GaCl (Cmcm), +1.6% uniaxial strain along [001], other dimensions held
functional: rVV10
mean distance to the nearest neighbour: 2.467 Å
shortest distance from Cl to its first shell of neighbours: 2.467 Å
longest distance from Cl to its first shell of neighbours: 2.467 Å

CaBr2 (R-3m), at the lattice parameters of CaCl2
functional: r2SCAN+D3(BJ)
mean distance to the nearest neighbour: 2.815 Å
mean distance from the Br site to its 3 nearest neighbours: 2.815 Å

ScNbO4 (Pnc2), at the lattice parameters of AlNbO4
functional: r²SCAN
mean distance to the nearest neighbour: 1.889 Å
mean distance from the Sc site to its 6 nearest neighbours: 2.041 Å

Na2PbOTe (P4/mmm), on the lattice of Na2CdOTe
functional: r²SCAN
mean distance to the nearest neighbour: 2.472 Å

HfMo (Cmme), at the lattice parameters of TiMo
functional: r²SCAN
mean distance to the nearest neighbour: 2.627 Å
mean distance from the Hf site to its 14 nearest neighbours: 3.007 Å

In2AlAsSb2 (I-4m2), ε_biax = +4.5% in the (001) plane, all other strains zero
functional: r²SCAN
mean distance to the nearest neighbour: 2.763 Å
shortest distance from As to its first shell of neighbours: 2.758 Å
longest distance from As to its first shell of neighbours: 2.758 Å

Y4NiCu3 (P4/mmm), on the lattice of Sc4NiCu3
functional: r²SCAN
mean distance to the nearest neighbour: 2.778 Å
mean distance from the Y site to its first shell of neighbours: 2.898 Å

ordered CdSe0.5Te0.5 (R3m), uniaxial [0001] strain of +2%, laterally clamped
functional: r²SCAN
mean distance to the nearest neighbour: 2.724 Å
shortest distance from Se to its first shell of neighbours: 2.679 Å
longest distance from Se to its first shell of neighbours: 2.724 Å

InP, applied [110]–[001] shear of +3.6%
functional: r²SCAN
mean distance to the nearest neighbour: 2.543 Å
shortest distance from P to its first shell of neighbours: 2.543 Å
longest distance from P to its first shell of neighbours: 2.572 Å

Hg6S3Se2Te (P3m1)
functional: r²SCAN
remark: doubtful: two programs disagree under PBEsol
mean distance to the nearest neighbour: 2.617 Å
lattice constant c: 21.28 Å

NbZn2Ag (P4/mmm), at the lattice parameters of NbAu2Ag
functional: r²SCAN
mean distance to the nearest neighbour: 2.905 Å
mean distance from the Zn site to its 12 nearest neighbours: 2.908 Å

In4GaP2Sb3 (R3m), at the lattice parameters of In4GaAs2Sb3
functional: r²SCAN
mean distance to the nearest neighbour: 2.671 Å
mean distance from the P site to its 4 nearest neighbours: 2.659 Å

RhIr2 (I4/mmm), at the lattice parameters of RhCu2
functional: r²SCAN
mean distance to the nearest neighbour: 2.570 Å
mean distance from the Ir site to its 12 nearest neighbours: 2.594 Å

Cd3Sb2S4Te2 (R-3m), on the lattice of Ca3Sb2S4Te2
functional: r2SCAN+rVV10
mean distance to the nearest neighbour: 2.838 Å
mean distance from the Cd site to its 6 nearest neighbours: 2.786 Å

Al2TeSSe (Cc)
functional: r²SCAN
remark: doubtful: two programs disagree under PBEsol
mean distance to the nearest neighbour: 2.374 Å
lattice constant b: 9.777 Å

Cu2SnGeTe4 (Fmm2), at the lattice parameters of Na2SnGeTe4
functional: GGA-PBEsol
mean distance to the nearest neighbour: 2.688 Å
mean distance from the Cu site to its 4 nearest neighbours: 2.794 Å

TaVTi4Ga2 (I4/mmm), at the lattice parameters of TaVMn4Ga2
functional: r²SCAN
mean distance to the nearest neighbour: 2.641 Å
mean distance from the Ti site to its 14 nearest neighbours: 2.815 Å

L12 Ag3In, applied [001]–[110] shear of +2.25%
functional: r²SCAN
mean distance to the nearest neighbour: 2.938 Å
shortest distance from In to its first shell of neighbours: 2.938 Å
longest distance from In to its first shell of neighbours: 2.985 Å

cubic Mg2Si, ε_biax = +3% in the (110) plane, all other strains zero
functional: HSE
mean distance to the nearest neighbour: 2.774 Å
shortest distance from Si to its first shell of neighbours: 2.774 Å
longest distance from Si to its first shell of neighbours: 2.824 Å

B3As2Sb (I-4m2), +6.75% shear strain between [001] and [110]
functional: r²SCAN
mean distance to the nearest neighbour: 2.091 Å
shortest distance from B to its first shell of neighbours: 2.068 Å
longest distance from B to its first shell of neighbours: 2.255 Å

MnBeZn2O4 (I-42m), -2.4% uniaxial strain along [110], other dimensions held
functional: HSE
mean distance to the nearest neighbour: 1.776 Å
shortest distance from Zn to its first shell of neighbours: 1.960 Å
longest distance from Zn to its first shell of neighbours: 1.960 Å

skutterudite IrSb3, ε_biax = -2.4% in the (111) plane, all other strains zero
functional: r²SCAN
mean distance to the nearest neighbour: 2.591 Å
shortest distance from Ir to its first shell of neighbours: 2.591 Å
longest distance from Ir to its first shell of neighbours: 2.607 Å

ordered Lu2Se2.5S0.5 (P-1), at the lattice parameters of Y4Se5S
functional: GGA-PBEsol
mean distance to the nearest neighbour: 2.746 Å
mean distance from the Lu site to its 6 nearest neighbours: 2.799 Å

Rh3NiGa2 (P-3m1), applied [0001]–[11-20] shear of +1.5%
functional: r²SCAN
mean distance to the nearest neighbour: 2.540 Å
shortest distance from Ni to its first shell of neighbours: 2.569 Å
longest distance from Ni to its first shell of neighbours: 2.953 Å